DFT results

Crystal & Space group & Functional & Result \\
\hline
Rb2CdZnP2 & P-6m2 & r²SCAN+rVV10 & effective mass of conduction electrons within the a–b plane 0.091 m_0; me* along c 0.41 m_0 \\
FrTlS (francium thallium sulfide) & Pnma, orthorhombic & r²SCAN+rVV10 & me*[100] 0.36 m_0; b-axis electron effective mass 0.48 m_0; me* along c 0.56 m_0 \\
Ba2SnTe2S2 & P21/m & r²SCAN+rVV10 & effective electron mass at 2° to the c direction 0.16 m_0; mn* at 2° to the bc-plane normal 0.96 m_0; b-axis electron effective mass 1.2 m_0 \\
SrGa2(P2O7)2 & P-1 & r2SCAN & effective electron mass at 18° to the [110] direction 0.48 m_0; mn* at 19° to the bc-plane normal 0.50 m_0; effective electron mass at 15° to the c direction 0.57 m_0 \\
TlYMgCl6 (thallium yttrium magnesium chloride) & P-31c, trigonal & r²SCAN+rVV10 & effective mass of conduction electrons within the a–b plane 3.0 m_0; me* along c 3.3 m_0 \\
benitoite-type KCdP3O9 & - & r2SCAN & effective mass of conduction electrons within the a–b plane 0.55 m_0; me* along c 0.51 m_0 \\
C3F4 & Pbcn & r²SCAN+rVV10 & me*[100] 0.65 m_0; me* along c 0.67 m_0; b-axis electron effective mass 0.74 m_0 \\
C16H11BrO & Pc & r²SCAN+rVV10 & b-axis electron effective mass 2.7 m_0; electron effective mass in a direction tilted 20 degrees from the a axis 3.3 m_0; electron m* at 20° relative to the a–b plane normal 5.4 m_0 \\
RbSrYCl6 (rubidium strontium yttrium chloride) & P-31c, trigonal & r²SCAN+rVV10 & effective mass of conduction electrons within the a–b plane 4.8 m_0; me* along c 22 m_0 \\
C11H12Cl3NO3 & P-1 & r²SCAN+rVV10 & effective mass of electrons at an angle of 16° to the crystallographic b axis 1.6 m_0; mn* at 20° to the bc-plane normal 5.6 m_0 \\
C3H5NO2SZn & P212121 & r²SCAN+rVV10 & me*[100] 1.3 m_0; me* along c 2.4 m_0; b-axis electron effective mass 3.5 m_0 \\
C6H4Br2O2S & Cc, monoclinic & r²SCAN+rVV10 & effective electron mass at 5° to the c direction 0.91 m_0; b-axis electron effective mass 1.9 m_0; mn* at 5° to the bc-plane normal 4.3 m_0 \\
Na3Co(NO2)6 & R-3, rhombohedral & r²SCAN+U & effective mass of conduction electrons within the a–b plane 5.9 m_0; me* along c 2.8 m_0 \\
CsTaCl2F4 & P42/mcm, tetragonal & r2SCAN & effective mass of conduction electrons within the a–b plane 14 m_0; me* along c 24 m_0 \\
tin(II) tetrafluoroborate & C2/m, monoclinic & r²SCAN+rVV10 & effective electron mass at 17° to the [10−1] direction 1.2 m_0; b-axis electron effective mass 1.2 m_0; effective electron mass at 9° to the [101] direction 1.8 m_0 \\
ZnSb2O(PO4)2 & P212121, orthorhombic & r2SCAN & me*[100] 3.6 m_0; b-axis electron effective mass 7.1 m_0; me* along c 16 m_0 \\
RbUNbO6 & Imma & r2SCAN & b-axis electron effective mass 8.9 m_0 \\
KLiMnS2 & I-4m2 & r2SCAN & effective mass of conduction electrons within the a–b plane 1.7 m_0; me* along c 22 m_0 \\
NaPb2ScO6 (sodium lead scandium oxide) & R3, rhombohedral & r2SCAN & effective mass of conduction electrons within the a–b plane 0.47 m_0; me* along c 0.39 m_0 \\
Ba2ScO3F & P4/nmm, tetragonal & r2SCAN & effective mass of conduction electrons within the a–b plane 0.55 m_0; me* along c 1.4 m_0 \\
AgBi2VO6 & R3 & r2SCAN & effective mass of conduction electrons within the a–b plane 1.9 m_0; me* along c 3.5 m_0 \\
C24H26N4O4 & P-1, triclinic & r²SCAN+rVV10 & mn* at 19° to the bc-plane normal 6.7 m_0; effective electron mass at 7° to the [01−1] direction 38 m_0 \\
C8H6AgN3 & P21/c & r²SCAN+rVV10 & b-axis electron effective mass 1.4 m_0; electron effective mass in a direction tilted 11 degrees from the a axis 1.7 m_0; electron m* at 11° relative to the a–b plane normal 4.1 m_0 \\
C4H4ClN3 & Cmce, orthorhombic & r²SCAN+rVV10 & b-axis electron effective mass 1.5 m_0; me*[100] 1.6 m_0; me* along c 4.3 m_0 \\
Ge(SO4)2·2H2O & P21/c, monoclinic & r²SCAN+rVV10 & electron m* at 4° relative to the a–b plane normal 0.69 m_0; electron effective mass in a direction tilted 4 degrees from the a axis 0.90 m_0; b-axis electron effective mass 1.1 m_0 \\
rorisite (calcium fluorochloride) & - & r2SCAN & effective mass of conduction electrons within the a–b plane 0.56 m_0; me* along c 1.1 m_0 \\
LiCaBi & P-62m & r²SCAN+rVV10 & effective mass of conduction electrons within the a–b plane 0.74 m_0; me* along c 0.10 m_0 \\
Li4V5O10 & P1 & r²SCAN+U & electron effective mass along [101] 5.0 m_0; effective electron mass at 24° to the [10−1] direction 39 m_0 \\
LiIrAg2H6 (lithium iridium silver hydride) & P-3m1, trigonal & r2SCAN & effective mass of conduction electrons within the a–b plane 0.51 m_0; me* along c 0.55 m_0 \\
NaLiHgO2 (sodium lithium mercury oxide) & P3m1, trigonal & r2SCAN & effective mass of conduction electrons within the a–b plane 0.22 m_0; me* along c 0.21 m_0 \\
Fr2NaNiF6 & I4/mmm & r²SCAN+U & effective mass of conduction electrons within the a–b plane 6.6 m_0 \\
C4H4AgN3O2 & Pca21 & r²SCAN+rVV10 & me*[100] 4.2 m_0 \\